Simulation summary

[HSE06 on r²SCAN geometries] amorphous indium-zinc oxide (5:1 In:Zn), O atom (bonded to 4 In; 3.22 Å from the defect) at an O vacancy holding one H (charge -1; as H on metal; the missing O was bonded to 3 In; nearest metals In at 1.7 Å, In at 1.9 Å, In at 2.3 Å, Zn at 3.0 Å and In at 3.8 Å) (remark: such values missed their lab check; a learned potential made the glass; it may ionize in a larger cell; metals trap two of the electrons, and in HSE06 such forms are almost never as stable as charge +1): ¹⁷O NMR quadrupolar coupling parameter C_Q = 1.51 MHz
[LAK on r²SCAN geometries] amorphous indium gallium zinc oxide with an atomic ratio of In:Ga:Zn = 5:1:3, O atom (bonded to 4 In; 2.70 Å from the defect) (the higher in coupling of 2 such) at an O vacancy holding one H (charge -1; as H on metal; the missing O was bonded to 4 In; nearest metals In at 1.8 Å, In at 1.9 Å, In at 2.1 Å, In at 2.8 Å and Ga at 3.7 Å) (remark: such values missed their lab check; a learned potential made the glass; it may ionize in a larger cell; metals trap two of the electrons, and in HSE06 such forms are almost never as stable as charge +1): ¹⁷O NMR quadrupolar coupling parameter C_Q = -2.26 MHz
[r²SCAN] amorphous indium gallium zinc oxide with an atomic ratio of In:Ga:Zn = 10:1:1, O atom (bonded to 4 In; 2.97 Å from the defect) at an O vacancy (charge 0; the missing O was bonded to 3 In; nearest metals In at 2.1 Å, In at 2.2 Å, In at 2.8 Å, In at 3.6 Å and In at 3.6 Å) (remark: such values missed their lab check; a learned potential made the glass; it may ionize in a larger cell; includes a lasting rearrangement of the glass): ¹⁷O NMR quadrupolar coupling parameter C_Q = -2.21 MHz, η_Q = 0.79
[r²SCAN] amorphous gallium-zinc oxide (2:1 Ga:Zn), O atom (bonded to 2 Ga and 1 Zn; 3.58 Å from the defect) at interstitial H (charge +1; as a hydroxyl; nearest metals Ga at 2.3 Å, Zn at 2.6 Å, Zn at 2.6 Å, Ga at 3.0 Å and Zn at 3.3 Å) (remark: such values missed their lab check; a learned potential made the glass): ¹⁷O NMR quadrupolar coupling parameter C_Q = 4.12 MHz, η_Q = 0.44
[LAK on r²SCAN geometries] amorphous indium gallium zinc oxide with an atomic ratio of In:Ga:Zn = 2:1:1, O atom (bonded to 3 In and 1 Zn; to 2 In and 1 Zn without the defect; 3.20 Å from the defect) at an O vacancy with one H 2.6 Å away (charge -1; as H on metal; the missing O was bonded to 1 In, 1 Ga and 2 Zn; the metals nearest to the vacant site are Ga at 1.6 Å, In at 1.7 Å, Zn at 2.2 Å, Zn at 2.3 Å and Zn at 3.6 Å) (remark: such values missed their lab check; a learned potential made the glass; metals trap two of the electrons, and in HSE06 such forms are almost never as stable as charge +1): ¹⁷O NMR quadrupolar coupling parameter C_Q = 3.98 MHz
[r²SCAN] amorphous gallium-zinc oxide (1:5 Ga:Zn), O atom (bonded to 1 Ga and 3 Zn; 3.66 Å from the defect) at interstitial H (charge -1; as a hydroxyl; nearest metals Zn at 2.5 Å, Zn at 2.6 Å, Zn at 2.7 Å, Zn at 2.8 Å and Zn at 2.9 Å) (remark: such values missed their lab check; a learned potential made the glass; metals trap two of the electrons, and in HSE06 such forms are almost never as stable as charge +1; includes a lasting rearrangement of the glass; the sign means little, as η is near 1): ¹⁷O NMR quadrupolar coupling parameter C_Q = 3.27 MHz, η_Q = 0.95
[HSE06 on r²SCAN geometries] amorphous indium-gallium oxide (1:5 In:Ga), O atom (bonded to 3 Ga; 2.69 Å from the defect) at an O vacancy holding one H (charge +1; as H on metal; the missing O was bonded to 4 Ga; nearest metals Ga at 1.9 Å, Ga at 2.2 Å, Ga at 2.3 Å, Ga at 2.5 Å and Ga at 3.3 Å) (remark: such values missed their lab check; a learned potential made the glass): ¹⁷O NMR quadrupolar coupling parameter C_Q = 6.51 MHz
[HSE06 on r²SCAN geometries] amorphous indium gallium zinc oxide with an atomic ratio of In:Ga:Zn = 1:3:6, O atom (bonded to 1 In and 2 Zn; 2.88 Å from the defect) at an O vacancy holding two H (charge +2; as one H on metal and a hydroxyl; the missing O was bonded to 4 Zn; nearest metals Zn at 1.8 Å, Zn at 2.1 Å, Zn at 2.7 Å, Zn at 2.9 Å and Ga at 3.5 Å) (remark: such values missed their lab check; a learned potential made the glass): ¹⁷O NMR quadrupolar coupling parameter C_Q = 5.05 MHz
[LAK on r²SCAN geometries] amorphous indium gallium zinc oxide with an atomic ratio of In:Ga:Zn = 1:4:1, O atom (bonded to 3 Ga at 1.86 to 1.88 Å), non-defective cell, melt-quench realization 3 (remark: such values missed their lab check; a learned potential made the glass): ¹⁷O NMR quadrupolar coupling parameter C_Q = 4.82 MHz
[r²SCAN with semicore states] amorphous indium gallium zinc oxide with an atomic ratio of In:Ga:Zn = 2:3:1, O atom (bonded to 3 Ga at 1.87 to 1.91 Å), non-defective cell, melt-quench realization 3 (remark: such values missed their lab check; a learned potential made the glass): ¹⁷O NMR quadrupolar coupling parameter C_Q = 6.07 MHz
[LAK on r²SCAN geometries] amorphous gallium-zinc oxide (5:1 Ga:Zn), O atom (bonded to 3 Ga; 2.73 Å from the defect) at an O vacancy (charge 0; the missing O was bonded to 3 Ga; nearest metals Ga at 1.5 Å, Ga at 1.6 Å, Ga at 2.1 Å, Ga at 3.6 Å and Ga at 3.7 Å) (remark: such values missed their lab check; a learned potential made the glass): ¹⁷O NMR quadrupolar coupling parameter C_Q = 5.02 MHz
[r²SCAN] amorphous In-Zn oxide (In:Zn = 1:2), O atom (bonded to 2 In and 1 Zn; to 3 In and 1 Zn without the defect; 3.00 Å from the defect) at an O vacancy holding one H (charge +1; as H on metal; the missing O was bonded to 1 In and 3 Zn; nearest metals Zn at 1.9 Å, Zn at 1.9 Å, In at 2.4 Å, Zn at 2.8 Å and In at 3.0 Å) (remark: such values missed their lab check; a learned potential made the glass; includes a lasting rearrangement of the glass): ¹⁷O NMR quadrupolar coupling parameter C_Q = -3.56 MHz, η_Q = 0.51
[HSE06 on r²SCAN geometries] amorphous indium-gallium oxide (2:1 In:Ga), O atom (neighbours In at 2.16 Å (which has 5 O), In at 2.17 Å (5 O), In at 2.21 Å (5 O), In at 2.31 Å (6 O); 2.88 Å from the defect) at an O vacancy holding two H (charge 0; as two H on metals; the missing O was bonded to 4 In; nearest metals In at 2.2 Å, In at 2.2 Å, In at 2.3 Å, In at 2.4 Å and Ga at 3.7 Å) (remark: such values missed their lab check; a learned potential made the glass): ¹⁷O NMR quadrupolar coupling parameter C_Q = -3.24 MHz, η_Q = 0.67
[LAK on r²SCAN geometries] amorphous In-Ga oxide (In:Ga = 3:1), O atom (bonded to 1 In and 2 Ga at 1.83 to 2.15 Å), defect-free, quenched sample 8 (remark: such values missed their lab check; a learned potential made the glass): ¹⁷O NMR quadrupolar coupling parameter C_Q = 4.57 MHz
[HSE06 on r²SCAN geometries] a-InGaZnO4, O atom (bonded to 2 Ga and 1 Zn; to 2 Ga and 2 Zn without the defect; 2.62 Å from the defect) at an O vacancy (charge +2; the missing O was bonded to 1 In, 1 Ga and 2 Zn; nearest metals Zn at 2.2 Å, Zn at 2.4 Å, Ga at 2.5 Å, In at 2.6 Å and Ga at 3.5 Å) (remark: such values missed their lab check; a learned potential made the glass): ¹⁷O NMR quadrupolar coupling parameter C_Q = 3.53 MHz
[HSE06 on r²SCAN geometries] amorphous indium gallium zinc oxide with an atomic ratio of In:Ga:Zn = 1:1:4, O atom (bonded to 1 Ga and 3 Zn; 3.05 Å from the defect) at an O vacancy holding one H (charge +1; as H on metal; the missing O was bonded to 1 In and 3 Zn; nearest metals Zn at 1.8 Å, Zn at 1.8 Å, Zn at 2.0 Å, In at 2.4 Å and Ga at 3.6 Å) (remark: such values missed their lab check; a learned potential made the glass): ¹⁷O NMR quadrupolar coupling parameter C_Q = -2.51 MHz
[HSE06 on r²SCAN geometries] amorphous gallium-zinc oxide (1:2 Ga:Zn), O atom (bonded to 1 Ga and 2 Zn; to 1 Ga and 3 Zn without the defect; 3.20 Å from the defect) at an O vacancy holding one H (charge +1; as H on metal; the missing O was bonded to 4 Zn; nearest metals Zn at 1.7 Å, Zn at 1.9 Å, Zn at 2.1 Å, Zn at 2.4 Å and Zn at 3.4 Å) (remark: such values missed their lab check; a learned potential made the glass): ¹⁷O NMR quadrupolar coupling parameter C_Q = 4.99 MHz
[HSE06 on r²SCAN geometries] amorphous indium gallium zinc oxide with an atomic ratio of In:Ga:Zn = 3:2:1, O atom (bonded to 1 In and 2 Ga; to 2 In and 2 Ga without the defect; 2.20 Å from the defect) at interstitial H (charge -1; as a hydroxyl; nearest metals Zn at 2.4 Å, Zn at 2.6 Å, Ga at 2.7 Å, In at 2.7 Å and In at 3.0 Å) (remark: such values missed their lab check; a learned potential made the glass; metals trap two of the electrons, and in HSE06 such forms are almost never as stable as charge +1; includes a lasting rearrangement of the glass): ¹⁷O NMR quadrupolar coupling parameter C_Q = 4.50 MHz
[LAK on r²SCAN geometries] amorphous indium-gallium oxide (1:2 In:Ga), O atom (bonded to 3 In and 1 Ga; to 2 In and 1 Ga without the defect; 2.58 Å from the defect) at interstitial H (charge -1; as H on metal; nearest metals Ga at 1.8 Å, In at 2.0 Å, In at 2.1 Å, Ga at 3.0 Å and Ga at 3.6 Å) (remark: such values missed their lab check; a learned potential made the glass; usually not the lowest form at this charge): ¹⁷O NMR quadrupolar coupling parameter C_Q = -1.94 MHz
[LAK on r²SCAN geometries] amorphous indium gallium zinc oxide with an atomic ratio of In:Ga:Zn = 1:2:1, O atom (bonded to 2 In, 1 Ga and 1 Zn at 2.01 to 2.23 Å), non-defective cell, melt-quench realization 7 (remark: such values missed their lab check; a learned potential made the glass): ¹⁷O NMR quadrupolar coupling parameter C_Q = -1.96 MHz
[r²SCAN] amorphous indium-gallium oxide (1:1 In:Ga), O atom (neighbours Ga at 1.86 Å (which has 4 O), Ga at 1.96 Å (4 O), In at 2.06 Å (6 O); 3.01 Å from the defect) at an O vacancy with one H 2.1 Å away (charge -1; as H on metal; the missing O was bonded to 2 In and 1 Ga; the metals nearest to the vacant site are Ga at 1.6 Å, In at 2.0 Å, In at 2.2 Å, In at 3.7 Å and Ga at 3.7 Å) (remark: such values missed their lab check; a learned potential made the glass; it may ionize in a larger cell; metals trap two of the electrons, and in HSE06 such forms are almost never as stable as charge +1): ¹⁷O NMR quadrupolar coupling parameter C_Q = 5.84 MHz, η_Q = 0.28
[LAK on r²SCAN geometries] amorphous indium gallium zinc oxide with an atomic ratio of In:Ga:Zn = 2:1:3, O atom (bonded to 1 In and 3 Zn; 3.05 Å from the defect) at an O vacancy (charge +2; the missing O was bonded to 2 In and 2 Zn; nearest metals Zn at 2.1 Å, In at 2.3 Å, In at 2.3 Å, Zn at 2.4 Å and Zn at 3.5 Å) (remark: such values missed their lab check; a learned potential made the glass): ¹⁷O NMR quadrupolar coupling parameter C_Q = -2.29 MHz
[r²SCAN] amorphous indium gallium zinc oxide with an atomic ratio of In:Ga:Zn = 4:1:1, O atom (bonded to 1 In and 2 Zn; 2.87 Å from the defect) at an O vacancy holding two H (charge 0; as two H on metals; the missing O was bonded to 3 In and 1 Zn; nearest metals In at 2.2 Å, Zn at 2.2 Å, In at 2.3 Å, In at 2.5 Å and Ga at 3.2 Å) (remark: such values missed their lab check; a learned potential made the glass): ¹⁷O NMR quadrupolar coupling parameter C_Q = 4.45 MHz, η_Q = 0.42
[r²SCAN] a-In2O3, O atom (of a hydroxyl; neighbours In at 2.11 Å (which has 6 O), In at 2.24 Å (6 O), In at 2.40 Å (5 O); H at 1.022 Å; 1.02 Å from the defect) at interstitial H (charge -1; as a hydroxyl; nearest metals In at 2.4 Å, In at 2.5 Å, In at 2.7 Å, In at 2.9 Å and In at 2.9 Å) (remark: such values missed their lab check; a learned potential made the glass; it may ionize in a larger cell; metals trap two of the electrons, and in HSE06 such forms are almost never as stable as charge +1; includes a lasting rearrangement of the glass): ¹⁷O NMR quadrupolar coupling parameter C_Q = -4.19 MHz, η_Q = 0.81